Calculations on GaSb (I4mm) (at 1.5 GPa) with optB88-vdW yield a bulk modulus of 50 GPa. When GaSb (F-43m) at ambient pressure is measured, the bulk modulus is 56.5 GPa.